First-principles data

With MACE-MPA-0+D3(BJ) (machine-learned potential), we obtain for InGa2AlO6 (space group R3) (remark: without LO-TO splitting) a top zone-centre optical mode of 667 1/cm.

Calculations on SiGe (space group R-3m) (+0.5% biaxial strain in the (0001) plane) with PBEsol yield a strain energy of 0.654 meV per atom and an average in-plane stress (tensile positive) of 0.956 GPa.

Calculations on ordered Hf0.8Ti0.2O2 (space group C2/m) (using the Hf4ZrO10 cell parameters) with PBE (remark: doubtful) yield a direction-averaged hole mass mh (harmonic mean) of 0.731 m_e.

Calculations on Zn4TeSSe2 (space group Pm) with AM05 yield a direction-averaged hole mass mh (harmonic mean) of 0.258 m_e.